crystal & space group & system & functional & remark & result \\
\hline
amorphous In-Ga-Zn oxide (In:Ga:Zn = 1:3:6) & - & 21 Ga atoms, defect-free, quenched sample 2 & DFT (r2SCAN) & not checked against measurements; a learned potential made the glass & SD over atoms of the Ga 1s chemical shift (initial state) 0.25 eV; lowest initial-state Ga 1s core-level shift (CLS) with respect to the mean binding energy -0.46 eV; largest positive deviation of the initial-state Ga 1s core-electron binding energy (CEBE) from its mean over the atoms 0.51 eV \\
Si & Fd-3m & ordered C-for-Si substitution (1 per 16 Si sites), neutral Si15C cell of symmetry F-43m, in tension along [111], other stresses relaxed & HSE06 on r2SCAN geometries & not checked against measurements; a rough estimate, from a coarse k-mesh; the structure may change to another form before the highest stress; earlier instabilities weren't tested & ideal tensile strength (ITS) estimate at the critical strain from r2SCAN 18.3 GPa \\
gas-phase reaction ZnMe(nPr) → ZnHMe + propene & - & - & CCSD(T)//PBE0-D3(BJ) & not checked against measurements & reaction enthalpy at 298 K 99.1 kJ mol⁻¹ \\
gaseous SeCl(SH)⁻ & - & doublet, anion of: chloro(sulfanyl)selenium & ωB97X-D3(BJ) & - & harm. freq. (mode 1/6, ascending) 60 cm-1; harm. freq. (mode 2/6, ascending) 154 cm-1; harm. freq. (mode 3/6, ascending) 263 cm-1; harm. freq. (mode 4/6, ascending) 360 cm-1; harm. freq. (mode 5/6, ascending) 775 cm-1; harm. freq. (mode 6/6, ascending) 2710 cm-1 \\
ordered Ge0.25Si0.75 & P-4m2 & germanium-site yttrium (Y_Ge), an ordered alloy, in the growth that favours it most, with chemical potentials relative to the elements of -2.07 eV for Y and 0 eV for Ge & r2SCAN with HSE06 band edges & not converged with the cell's size; not checked against measurements & defect formation energy ΔH_D,q (q = 0, E_F = E_V) 4.69 eV; defect formation energy ΔH_D,q (q = -1, E_F = E_V) 4.83 eV; defect formation energy ΔH_D,q (q = -2, E_F = E_V) 6.30 eV; defect formation energy with E_F halfway between the VBM and CBM 4.37 eV \\
aqueous-phase attack of the NH2O⁻ ion that cleaves the Si–N bond of Si(OH)3-NHSiH3 (a cluster representing silicon nitride) & - & 3 further explicit waters, etchant at 1 mol/L, associative path & LC-ωPBE-D3(BJ)/SMD//B3LYP-D4 & this method missed its lab check; ωB97M-V's Si-N barriers are far below those from measured etch rates & Δ‡G at 25 °C (greatest increase from the reactants or any preceding local minimum) 53.0 kJ mol⁻¹; log₁₀(k_TST/s⁻¹) per bond (25 °C, [etchant] = 1 M) 3.5 \\
δ-YH2 & Fm-3m & r2SCAN structure & r2SCAN with spin–orbit coupling + Boltzmann transport with a constant relaxation time & the same calculation in r2SCAN missed its lab check on Hall coefficients for a constant mean free path & 295 K ordinary Hall coeff. (low field, − for electrons, + for holes) -0.049 ×10⁻¹⁰ m³/C \\
low-density amorphous structure of InGaZnO4 at 4.75 grams per cubic centimetre & - & O atom (bonded to 2 In and 1 Ga at 1.91 to 2.12 Å), defect-free, quenched sample 4 & r2SCAN with semicore states & such values missed their lab check; a learned potential made the glass & nuclear quadrupole coupling constant C_Q of ¹⁷O 5.94 MHz \\
rutile-structured TiO2 with 1 gadolinium substituted for titanium and 1 interstitially incorporated hydrogen per 8 formula units & - & lowest arrangement found, stress-free, space group P1, the ideal rutile cell's axes a ≤ b & PBEsol on r2SCAN+rVV10 geometries & not checked against measurements & mean O Born charge Z* parallel to a -2.76 e; average O Born charge Z* parallel to b -2.76 e; mean cc component of the Born effective charge tensor of O -3.23 e; mean H Born charge Z* parallel to a 0.88 e; average H Born charge Z* parallel to b 0.44 e; mean cc component of the Born effective charge tensor of H 0.34 e \\
vacant O site in amorphous In–Ga–Zn oxide (In:Ga:Zn = 2:3:1) & - & mean over samples & HSE06 (relaxed in HSE06) + transition-state theory with r2SCAN prefactors & a learned potential made the glass; not checked against measurements & effective activation energy of defect diffusion, charge state +2, 100 to 400 °C 1.54 eV \\
Ti at the Σ11 (113)[1-10] symmetric tilt grain boundary in fcc Al & - & one solute atom per 0.93 nm² & DFT (r2SCAN) & not checked against measurements; may depend on the cell's size & ΔE_seg,FS from substitutional bulk Al, minimum-energy site on either fracture surface, negative if bound -0.04 eV \\
HfCd & P4/nmm & - & RPBE + Boltzmann transport with electron-phonon scattering & the same calculation in r2SCAN missed its lab check & phonon-limited electrical resistivity along a at 295 K 21.8 μΩ·cm; phonon-limited electrical resistivity along c at 295 K 30.5 μΩ·cm; phonon-limited electrical resistivity at 295 K from the direction-averaged conductivity 24.1 μΩ·cm; EMFP at 295 K (ρλ product / phonon-limited resistivity) 6.39 nm \\